Computed values

Task: estimate the HSE06 result for a Sn dopant on an Al site (Sn(Al)) in Al2B5N7 [C2, #5] (substituted fraction x = 1/6).
Answer: ΔE_sub 8.70 eV

Task: estimate the OFR2 result for a neutral vacancy on the Hf sublattice (V(Hf)) (15-fold site) in Hf5Mo5Ge6 [P321, #150] (32 atoms per supercell, pure elements as reference) (remark: doubtful: it includes the strain energy of another functional's geometry).
Answer: formation energy 2.54 eV

Q: What does HSE03 give for La2Ir5Ni5 [Pmmm, #47]?
A: The DOS within ~0.4 eV of EF is 0.616 states/eV per atom.

Q: What does HSE06 give for a thin film exposing the (001) face of LaPdIn2 (thickness ~11 Å, Sn replacing the outermost In atoms)?
A: The computed VBM–CBM gap is 0.00 eV.

Q: What does r2SCAN give for a Pb dopant on an In site (Pb(In)) in Y6PtIn2 [P-62m, #189] (substituted fraction x = 1/6)?
A: The DOS within ~0.4 eV of EF is 1.212 states/eV per atom.

Q: What does r2SCAN give for a Pb dopant on a Sr site (Pb(Sr)) (site 2 of 2) in Sr5Cu2O8 [I4/mmm, #139] (substituted fraction x = 1/15)?
A: The ΔE_sub is 4.18 eV.

Task: estimate the HSE06 result for a (100) film of MgBiS2Br (about 13 Å thick (on the ordered crystal's own axes)).
Answer: computed VBM–CBM gap 2.01 eV

Task: estimate the r2SCAN result for the (100) surface of dihafnium silicide [I4/mcm, #140] (13.0 Å thin film).
Answer: computed VBM–CBM gap 0.00 eV